First-principles data

gaseous S(OH)⁻, singlet, anion of: hydroxosulfur
functional: ωB97X-D3(BJ)
harmonic wavenumber (mode 1 of 3 in ascending order): 679 cm-1
harmonic wavenumber (mode 2 of 3 in ascending order): 1081 cm-1
harmonic wavenumber (mode 3 of 3 in ascending order): 3894 cm-1

a-InZnO (In:Zn = 1:3), In atom (bonded to 5 O and 1 H; to 6 O without the defect; 1.95 Å from the defect) at an O vacancy holding one H (charge +1; as H on metal; the missing O was bonded to 2 In and 1 Zn; nearest metals Zn at 1.8 Å, In at 2.1 Å, Zn at 2.7 Å, In at 2.7 Å and Zn at 2.9 Å)
functional: LAK on r2SCAN geometries
remark: such values missed their lab check, which had only other elements; a learned potential made the glass; includes a lasting rearrangement of the glass
quadrupole coupling C_Q of ¹¹⁵In: 63 MHz

α-cristobalite SiO2(101) at a surface fluorine density of 4.9 nm⁻², ligand transfer F* + Zn(CH3)2 → CH3* + ZnF(CH3), which hands CH3 to a top Si atom (originally bonded to 3 O and 1 F), 1.63 nm² cell
functional: r2SCAN+rVV10
remark: this method missed its lab check on barriers
activation barrier (from the adsorbed state): 1.25 eV
transition-state energy (relative to the separated reactants): 0.88 eV
reverse barrier (from the adsorbed products): 1.15 eV
overall barrier (largest rise from any state to a later one, desorption included): 1.25 eV

low-density a-InGaZnO4 model with ρ = 4.75 g·cm⁻³, O atom (bonded to 1 In, 1 Ga and 1 Zn; to 2 In, 1 Ga and 1 Zn without the defect; 2.85 Å from the defect) at an O vacancy (charge +2; the missing O was bonded to 1 In, 1 Ga and 2 Zn; nearest metals Zn at 2.0 Å, Ga at 2.1 Å, Zn at 2.1 Å, In at 2.9 Å and Zn at 3.1 Å)
functional: LAK on r2SCAN geometries
remark: such values missed their lab check; a learned potential made the glass
quadrupole coupling C_Q of ¹⁷O: 4.51 MHz

Sc–Sc pair (neutral atoms, isolated), lowest electronic state found, head-on collision, by centre-of-mass energy
functional: scalar-relativistic ωB97M-V
remark: not checked against measurements
distance of closest approach (at 1000 eV): 0.483 Å
distance of closest approach (at 3000 eV): 0.3209 Å

a-GaZnO (Ga:Zn = 2:1), O atom (bonded to 3 Ga; 3.20 Å from the defect) at an O vacancy holding one H (charge -1; as H on metal; the missing O was bonded to 2 Ga and 1 Zn; nearest metals Ga at 1.4 Å, Zn at 1.5 Å, Ga at 2.1 Å, Zn at 3.1 Å and Ga at 3.3 Å)
functional: HSE06 on r2SCAN geometries
remark: such values missed their lab check; a learned potential made the glass; metals trap two of the electrons, and in HSE06 such forms are almost never as stable as charge +1
quadrupole coupling C_Q of ¹⁷O: 5.77 MHz

ferroelectric orthorhombic HfO2, substitutional titanium impurity at the hafnium site, net spin 1 μB at charge +1 and 0 μB at charge 0
functional: DFT (r2SCAN)
remark: the same atoms are lower as another defect; one charge would lose its carrier to a band; such values missed their lab check
effective phonon energy (charge +1, along the +1/0 configuration coordinate): 25 meV
relaxation energy (charge 0, from the geometry of charge +1): 1.09 eV
Huang Rhys factor (charge 0, from the geometry of charge +1): 28
effective phonon energy (charge 0, along the +1/0 configuration coordinate): 32 meV
emission width at 0 K (electron capture at charge +1): 0.56 eV

reaction Co(tmeda)Cl2* + SiI3* → Co(tmeda)Cl* + SiClI3* on Si-terminated CoSi2(111), tmeda: tetramethylethylenediamine
functional: optB88-vdW//rev-vdW-DF2
remark: the same calculation in rev-vdW-DF2 missed its lab check; close to its periodic image, so may depend on the cell's size; the path may rise further; the barrier may be far too high, as the path may not begin at the reactant's lowest pose; only an estimate, as no saddle converged
activation barrier from the separately adsorbed reactants: 1.33 eV

the transition state of the gas-phase protolysis SiF4 + HCl → SiClF3 + HF, singlet path
functional: ωB97X-D3(BJ)
H-F distance (forming bond): 1.25 Å
H-F Mayer bond order (forming bond): 0.32

a free-standing (101) film of 5 cation layers cut from tetragonal (P42/nmc) ZrO2, indexed on a 3.6 × 3.6 × 5.2 Å cell, with 6 H2O taken up on each face per 45 Å² cell
functional: r2SCAN+rVV10
remark: not checked against measurements
spacing between cation layers 1 and 2 (counted from the surface, mean of both faces): 2.988 Å
spacing between cation layers 2 and 3 (counted from the surface, mean of both faces): 2.973 Å

isolated Ni adatom on an unsupported 1T-HfS2 monolayer
functional: rev-vdW-DF2
most stable charge with Fermi level in mid gap: 0.00 e

CHOH* → COH* + H* on the Mo/N-terminated β-Mo2N(001) surface
functional: r2SCAN+rVV10//rev-vdW-DF2
remark: the same calculation in rev-vdW-DF2 missed its lab check; the program warned about an electronic state; only an estimate, as no saddle converged
activation barrier from the adsorbed reactant: 0.36 eV

atomic iodine on the Si-terminated (011) face of IrSi (axes b < a < c), 1.57 nm² cell
functional: RPBE//rev-vdW-DF2
remark: not checked against measurements
mean formation energy per adsorbate (10.2 per nm², against I2(g)): -0.33 eV

amorphous In-Ga-Zn oxide (In:Ga:Zn = 4:2:3), O atom (bonded to 2 In and 2 Zn; 2.98 Å from the defect) at interstitial H (charge +1; as a hydroxyl; nearest metals Zn at 2.4 Å, In at 2.5 Å, Zn at 2.5 Å, In at 2.6 Å and In at 2.6 Å)
functional: HSE06 on r2SCAN geometries
remark: such values missed their lab check; a learned potential made the glass
quadrupole coupling C_Q of ¹⁷O: -3.12 MHz

3C-SiC (F-43m, No. 216), interstitial chlorine atom, charge +1
functional: hybrid DFT (HSE06)
remark: from a small supercell, whose images affect the defect strongly
on-site force constant of Cl (softest direction): 6.2 eV/Å²
on-site force constant of Cl (intermediate direction): 22.3 eV/Å²
on-site force constant of Cl (stiffest direction): 58.6 eV/Å²

the reaction Ru(CH3C(CH)C(CH2)CH3)* → Ru* + CH3C(CH)C(CH2)CH3* on Ru(10-11)
functional: r2SCAN+rVV10//rev-vdW-DF2
remark: the same calculation in rev-vdW-DF2 missed its lab check
activation barrier from the adsorbed reactant: 0.41 eV

ZnEt2 adsorbed on bare AlN(10-10), coverage 0.59 per nm², intact
functional: rev-vdW-DF2//r2SCAN+rVV10
remark: not checked against measurements; at best metastable, as a reacted form is lower in r2SCAN+rVV10
adsorption energy (negative if bound): -1.90 eV

(La, F)-codoped Pbcn HfO2 with 6.25% of the cations replaced by La and 3.12% of the anions by F, stress-free, one quasi-random Hf30La2O62F2 cell
functional: DFT-LDA
remark: not checked against measurements
energy relative to the polar Pca21 phase: 111.0 meV per formula unit

gaseous GaCl(OH2)⁻, doublet, in loosely held pieces, anion of: aquachlorogallium
functional: ωB97X-D3(BJ)
zero-point energy: 0.659 eV
lowest harmonic wavenumber: 69 cm-1
highest harmonic wavenumber: 3777 cm-1

electron-impact ion-pair formation of Si⁺ and S⁻ from gas-phase SiS
functional: r2SCAN-D4//ωB97X-D3(BJ)
remark: not checked against measurements
thermochemical threshold energy at 0 K: 12.41 eV

acetic acid adsorbed on Ge(100)-(2×1), with one H on each dimer atom, coverage 0.78 per nm², intact
functional: r2SCAN+rVV10
shortest nonbonded distance from adsorbate O to surface Ge: 3.19 Å
largest change in C-O bond length on adsorption: -0.010 Å
largest change in C-H bond length on adsorption: -0.006 Å
largest change in C-C bond length on adsorption: -0.002 Å

Si, silicon vacancy next to an interstitial fluorine atom, charge +1, atom: F with 1 Si at 1.66 Å, part of the defect
functional: r2SCAN ΔSCF
remark: such values missed their lab check, which had only other elements; one k-point can split like atoms by about 0.3 eV
core-level F 1s binding-energy shift (relative to interstitial F at charge +1): -2.19 eV
initial-state part of the F 1s shift (relative to interstitial F at charge +1): -2.01 eV
final-state (screening) part of the F 1s shift (relative to interstitial F at charge +1): -0.18 eV

simple cubic Sb, r2SCAN structure
functional: DFT (PBEsol)
remark: without dispersion, so weakly bound layers or chains may lie too far apart; the lattice has imaginary phonons at 295 K in one or more functionals
mean Fermi velocity: 16.3 ×10⁵ m/s

an O vacancy near the interface of amorphous ZrO2 on amorphous Al2O3, 4.1 Å into the amorphous ZrO2 from interface 2, at a site bonded to 3 Zr, Fermi level at the VBM of amorphous ZrO2, against O2 molecules
functional: DFT (r2SCAN)
remark: one site in one model; not converged with the cell's size; a lower structure may be missing; not checked against measurements
formation energy (charge +2): -1.33 eV

gas-phase dissociation AlCl(NHtBu) → Al(NHtBu) + Cl
functional: r2SCAN-D4//ωB97X-D3(BJ)
remark: not checked against measurements
bond dissociation energy at 0 K: 3.67 eV

an O vacancy near the interface of amorphous HfO2 on amorphous In2O3, 6.5 Å into the amorphous In2O3 from interface 2, at a site bonded to 4 In
functional: hybrid DFT (HSE06)
remark: one site in one model; one charge is only metastable; the glass itself may hold the carrier; not converged with the cell's size; a lower structure may be missing; this method missed its lab check; includes rebonding
vertical level above valence band of amorphous In2O3 (charge +1 to +2): 1.28 eV
relaxation energy after the vertical transition (charge +1 to +2): 1.58 eV
mass-weighted displacement ΔQ between the charge states (+2/+1): 23.2 amu^½ Å

free-standing (110) slab of polar orthorhombic (Pca21) Hf0.5Zr0.5O2 with 6 cation layers, polar axis c, Hf and Zr in alternate planes, bare
functional: r2SCAN+rVV10
remark: not checked against measurements
surface stress along the cell's 5.06 Å edge (positive if tensile): -2.68 N/m
surface stress perpendicular to the cell's 5.06 Å edge (positive if tensile): 0.70 N/m
magnitude of the shear surface stress along the cell's 5.06 Å edge: 0.01 N/m

ScAl7N8 (Cm), Ru on Sc's site, an ordered alloy
functional: r2SCAN with HSE06 band edges
remark: less sure for a partly filled d or f shell; an unsure finite-size correction; the host's gap may be too narrow
transition level above valence band (+3/+2): 0.60 eV
transition level below conduction band (+3/+2): 4.74 eV

tetragonal (P42/nmc) HfO2 with La on 6.25% of the cation sites and Nb on 6.25% of the cation sites, clamped to the polar phase's (001) plane at -2% biaxial strain, in its own lowest orientation, one quasi-random Hf28La2Nb2O64 cell
functional: DFT-LDA
remark: not checked against measurements; the tetragonal cell is distorted, and is tetragonal only on average
shortest edge of the pseudocubic cell: 4.917 Å
middle edge of the pseudocubic cell: 5.099 Å
longest edge of the pseudocubic cell: 5.208 Å

Cl_O in a stack of (010)-oriented m-ZrO2 between (001)-oriented TiN electrodes with an O excess of 5.5 nm⁻², 2.1 Å from the electrode's outer plane at interface 1, at a site bonded to 1 Ti + 2 Zr, 9.2×10¹³ per cm²
functional: LAK
remark: one site in one model; only its sign was checked against measurements
shift of the electron barrier (positive if the effective work function rises): -0.07 eV

amorphous indium gallium zinc oxide with an atomic ratio of In:Ga:Zn = 2:2:1, In atom (bonded to 6 O at 2.12 to 2.33 Å), defect-free, quenched sample 8
functional: DFT (r2SCAN)
remark: such values missed their lab check, which had only other elements; a learned potential made the glass; the sign means little, as η is near 1
quadrupole coupling C_Q of ¹¹⁵In: 160 MHz
field-gradient asymmetry η: 0.93

gaseous CF3C≡CF, name: tetrafluoropropyne
functional: PBE0-D3(BJ)//ωB97X-D3(BJ)
remark: not checked against measurements
anion vertical detachment energy: 2.68 eV